Calculated properties

At the PBEsol level, Ni5Au2 in C2/m shows a net magnetization of 0.4 μB per atom.
At the PBEsol level, TiNiSi in F-43m (lattice parameters set to VNiSi values) shows a net magnetization of 0.0 μB per atom.
According to r²SCAN, Co3Pd in C2/m (spins ferromagnetic) has a net magnetization of 1.5 μB per atom.
At the SCAN level, LuDyFe4 in F-43m (+1.2% biaxial strain in the (001) plane) shows a net magnetization of 0.5 μB per atom.
According to LDA, Fe2PBr in P3m1 (remark: not the ground state) has a net magnetization of 0.0 μB per atom.
At the PBE+U level, Ca2CrV2O9 in P21 shows a net magnetization of 0.1 μB per atom.
According to PBE, Li2Ni3SbO8 in R-3m (+4.5% biaxial strain in the (0001) plane, other dimensions held) has a net magnetization of 0.2 μB per atom.
According to PBEsol+U, PbV2P4O14 in P-1 has a net magnetization of 0.2 μB per atom.